Simulation summary

We ran GGA-PBEsol on ordered SnS$_{0.5}$Se$_{0.5}$ (R-3m) and found that its volume per atom is 24.8 Å³ per atom.

We ran PET-OMAD-S (machine-learned potential) on Cd$_2$Zr (I4/mmm) (-3% (001) biaxial strain) and found that its volume per atom is 20.0 Å³ per atom.